| Compound | Space group | System | Functional | Result |
|---|---|---|---|---|
| ZrOSe | F-43m | - | GW (G₀W₀@PBE) | calculated direct band gap 1.635 eV |
| GdYbAl₂O₆ | P-3m1 | under 5 GPa | GGA-PBEsol | (V − V_0)/V_0 -2.501 % |